When the etch step (*Ge)2SiF2 + HF(g) → (*Ge)SiF3 + *GeH (HF breaking the Si-Ge back bond; once the site has reacted with 1 F2) on Si₀.₅Ge₀.₅(100)-(2×1) with its dimer atoms each bearing one F (starting geometry around one Si atom: Si-F bonds of 1.58 and 1.59 Å, Si-Ge bonds of 2.37 and 2.37 Å, in a cell of 1.22 nm²) is calculated with transition-state theory on HSE06-D3(BJ)//r2SCAN+rVV10 with a CCSD(T) cluster correction (remark: r2SCAN+rVV10 missed its lab check on barriers; one random arrangement of the alloy), the log10 r (r in s⁻¹ per free site) from the gas phase at 1 Torr, 25 °C is -18.2, the log10 r (r in s⁻¹ per free site) from the gas phase at 1 Torr, 250 °C is -9.4, the log10 r (r in s⁻¹ per free site) from the gas phase at 1 Torr, 600 °C is -4.6, the base-10 logarithm of the forward rate constant in s⁻¹ at 25 °C, with the adsorbed state as the initial state is -14.4, the base-10 logarithm of the forward rate constant in s⁻¹ at 250 °C, with the adsorbed state as the initial state is -3.1 and the base-10 logarithm of the forward rate constant in s⁻¹ at 600 °C, with the adsorbed state as the initial state is 3.0.
We ran transition-state theory on rev-vdW-DF2//r2SCAN+rVV10 on the etch step (*O)Si(OH)3 + H3PO4(g) → *OH + Si(OH)3(OPO(OH)2)(g) (H3PO4 breaking the last Si-O back bond; once the site has reacted with 2 H2O) on amorphous SiO₂ slab terminated with OH at an areal density of 4.1 nm⁻² (initial coordination shell of the reacting Si: 4 O at 1.61, 1.61, 1.63 and 1.65 Å, scissile bond 1.63 Å, supercell area 1.45 nm²) (remark: r2SCAN+rVV10 missed its lab check on barriers; a higher saddle may lie on the way; one patch of a glass that a learned potential made; one site of one small amorphous model; the products lie above the transition state; the surface is metastable, as it has a lower form) and found that its log₁₀ of the barrier-crossing rate (s⁻¹ per free site) from the gas phase at 600 °C and 1 Torr is -4.8, its log10 of the forward rate constant (s⁻¹) at 25 °C, starting from the adsorbed reactant is -20.2, its log10 of the forward rate constant (s⁻¹) at 250 °C, starting from the adsorbed reactant is -6.9 and its log10 of the forward rate constant (s⁻¹) at 600 °C, starting from the adsorbed reactant is 0.1.
We ran transition-state theory on ωB97M-V//r2SCAN+rVV10 on the reaction SiCl2(g) + H* → SiHCl2* (insertion in a surface bond) at a surface Si atom on biaxially strained H-covered Si(001)-(2×1), ε = −3.0% (2.22 nm² surface cell) (remark: not checked against measurements) and found that its log10 r (r in s⁻¹ per free site), from the gas phase at 1 Torr and 400 °C is -1.3, its log10 r (r in s⁻¹ per free site), from the gas phase at 1 Torr and 600 °C is -0.6, its log10 r (r in s⁻¹ per free site), from the gas phase at 1 Torr and 800 °C is -0.1, its log10 r (r in s⁻¹ per free site), from the gas phase at 1 Torr and 1000 °C is 0.2, its base-10 logarithm of the rate constant (s⁻¹) at 400 °C, with the adsorbed state as the initial state is 7.1 and its base-10 logarithm of the rate constant (s⁻¹) at 600 °C, with the adsorbed state as the initial state is 8.3.
We ran transition-state theory on RPBE//r2SCAN+rVV10 on the reaction CH3Cl(g) → CH3* + Cl* (dissociative adsorption; CH3 goes to the C atom and Cl to the Si atom) at an atom of a step's edge and a top atom bonded to it (bare C and bare Si) on otherwise H-covered 4H-SiC(0001) with bilayer steps (2.62 nm² cell) (remark: r2SCAN+rVV10 missed its lab check on barriers) and found that its log10 r (r in s⁻¹ per free site), from the gas phase at 1 Torr and 1100 °C is 1.5, its log10 r (r in s⁻¹ per free site), from the gas phase at 1 Torr and 1350 °C is 2.0 and its log10 r (r in s⁻¹ per free site), from the gas phase at 1 Torr and 1600 °C is 2.3.
We ran transition-state theory on ωB97M-V//r2SCAN+rVV10 on the ligand transfer F* + Al(CH3)3 → CH3* + AlF(CH3)2, which hands CH3 to the added Al atom (originally bonded to 5 F) on α-AlF3(01-12) with one added AlF3 unit (1.92 nm² cell) (remark: r2SCAN+rVV10 missed its lab check on barriers; a higher saddle may lie on the way; much of the barrier may be the way back from a partly reacted state; the barrier may be largely the molecule's release from another site; the products lie above the transition state) and found that its log10 r (r in s⁻¹ per free site) from the gas phase at 1 Torr, 350 °C is 2.3, its base-10 logarithm of the forward rate constant in s⁻¹ at 150 °C, with the adsorbed state as the initial state is -3.2, its base-10 logarithm of the forward rate constant in s⁻¹ at 250 °C, with the adsorbed state as the initial state is 0.1 and its base-10 logarithm of the forward rate constant in s⁻¹ at 350 °C, with the adsorbed state as the initial state is 2.4.
When the etch step PF3(g) → F (on 1 Ti) + PF2 (on 1 O and 1 Ti) (PF3 breaking its P-F bond) on bare anatase TiO₂(101) slab (1.16 nm² surface cell) is calculated with transition-state theory on RPBE//r2SCAN+rVV10 (remark: not checked against measurements), the log₁₀ of the barrier-crossing rate (s⁻¹ per free site) from the gas phase at 25 °C and 1 Torr is -17.1, the log₁₀ of the barrier-crossing rate (s⁻¹ per free site) from the gas phase at 250 °C and 1 Torr is -9.3 and the log₁₀ of the barrier-crossing rate (s⁻¹ per free site) from the gas phase at 600 °C and 1 Torr is -4.9.
When the reaction Si2H6(g) → Si2H5* + H* (dissociative adsorption) at the two atoms of one dimer (bare Si and bare Si) on clean Si(001)-2×1 with one As atom just underneath the site (2.36 nm² surface cell) is calculated with transition-state theory on rev-vdW-DF2//r2SCAN+rVV10 (remark: r2SCAN+rVV10 missed its lab check on barriers; a lower path may exist), the log10 r (r in s⁻¹ per free site), from the gas phase at 1 Torr and 400 °C is 1.6, the log10 r (r in s⁻¹ per free site), from the gas phase at 1 Torr and 600 °C is 1.7, the log10 r (r in s⁻¹ per free site), from the gas phase at 1 Torr and 800 °C is 1.8, the log10 r (r in s⁻¹ per free site), from the gas phase at 1 Torr and 1000 °C is 1.9, the base-10 logarithm of the rate constant (s⁻¹) at 400 °C, with the adsorbed state as the initial state is 8.6 and the base-10 logarithm of the rate constant (s⁻¹) at 600 °C, with the adsorbed state as the initial state is 9.5.
We ran transition-state theory on HSE06-D3(BJ)//r2SCAN+rVV10 on the reaction GeH4(g) → GeH3* + H* (dissociative adsorption; GeH3 goes to the P atom and H to the Ge atom) at the two atoms of one dimer (bare Ge and bare P) on clean Ge(001)-2×1 (2.56 nm² cell) (remark: r2SCAN+rVV10 missed its lab check on barriers; its electronic state is in doubt) and found that its log10 r (r in s⁻¹ per free site), from the gas phase at 1 Torr and 300 °C is 1.5, its log10 r (r in s⁻¹ per free site), from the gas phase at 1 Torr and 400 °C is 1.7 and its log10 r (r in s⁻¹ per free site), from the gas phase at 1 Torr and 500 °C is 1.8.
We ran transition-state theory on HSE06-D3(BJ)//r2SCAN+rVV10 on the ligand transfer F* + HCl → Cl* + HF, which hands Cl to a top Al atom (originally bonded to 3 O and 3 F) on F-terminated α-Al₂O₃(0001) (15.3 F/nm²) (1.37 nm² surface cell) (remark: r2SCAN+rVV10 missed its lab check on barriers; a lower path may exist) and found that its log10 r (r in s⁻¹ per free site) from the gas phase at 1 Torr, 150 °C is -35.4, its log10 r (r in s⁻¹ per free site) from the gas phase at 1 Torr, 250 °C is -28.1, its log10 r (r in s⁻¹ per free site) from the gas phase at 1 Torr, 350 °C is -23.2, its base-10 logarithm of the forward rate constant in s⁻¹ at 150 °C, with the adsorbed state as the initial state is -28.5 and its base-10 logarithm of the forward rate constant in s⁻¹ at 250 °C, with the adsorbed state as the initial state is -20.9.
When the reaction Ga(CH3)3(g) + NH2* → NH(Ga(CH3)2)* + CH4(g) (exchange with a surface group; the two bonds swap partners) at a surface Ga atom on otherwise H-covered GaN(0001) (H on three top atoms in four, a neighbouring Ga bears H, 1.05 nm² cell) is calculated with transition-state theory on ωB97M-V//r2SCAN+rVV10 (remark: not checked against measurements; other bonds change too; the surface rearranged as it relaxed), the log10 r (r in s⁻¹ per free site), from the gas phase at 1 Torr and 700 °C is -2.0, the log10 r (r in s⁻¹ per free site), from the gas phase at 1 Torr and 900 °C is -1.5 and the log10 r (r in s⁻¹ per free site), from the gas phase at 1 Torr and 1100 °C is -1.2.
We ran transition-state theory on r2SCAN+rVV10 on the reaction SiH3Cl(g) → SiH2Cl* + H* (dissociative adsorption) at the two atoms of one dimer (bare Ge and bare Ge) on otherwise H-covered Ge(001)-2×1 (2.56 nm² cell) (remark: this method missed its lab check on barriers) and found that its log10 r (r in s⁻¹ per free site), from the gas phase at 1 Torr and 300 °C is 1.6, its log10 r (r in s⁻¹ per free site), from the gas phase at 1 Torr and 400 °C is 1.7, its log10 r (r in s⁻¹ per free site), from the gas phase at 1 Torr and 500 °C is 1.7, its base-10 logarithm of the rate constant (s⁻¹) at 300 °C, with the adsorbed state as the initial state is 8.7, its base-10 logarithm of the rate constant (s⁻¹) at 400 °C, with the adsorbed state as the initial state is 9.1 and its base-10 logarithm of the rate constant (s⁻¹) at 500 °C, with the adsorbed state as the initial state is 9.5.
When the reaction O-H* + InCl3 → O-InCl2* + HCl (first ligand exchange) on hydroxylated rutile SnO₂(110) at terminal and bridging OH coverages of 4.7 and 4.7 per nm² (1.29 nm² surface cell) is calculated with transition-state theory on rev-vdW-DF2//r2SCAN+rVV10 (remark: r2SCAN+rVV10 missed its lab check on barriers; other bonds change too; sensitive to the slab's thickness; the products lie above the transition state), the log10 r (r in s⁻¹ per free site), from the gas phase at 1 Torr and 300 °C is 4.5, the log10 r (r in s⁻¹ per free site), from the gas phase at 1 Torr and 400 °C is 3.9, the base-10 logarithm of the rate constant (s⁻¹) at 100 °C, with the adsorbed state as the initial state is 1.4, the base-10 logarithm of the rate constant (s⁻¹) at 200 °C, with the adsorbed state as the initial state is 3.8, the base-10 logarithm of the rate constant (s⁻¹) at 300 °C, with the adsorbed state as the initial state is 5.3 and the base-10 logarithm of the rate constant (s⁻¹) at 400 °C, with the adsorbed state as the initial state is 6.4.